compound & symmetry & method & formation energy from the elements [eV per atom] \\
\hline
orthorhombic AgMg$_2$InSe$_4$ & Pmn2$_1$, no. 31 & r2SCAN+rVV10 & -0.97 \\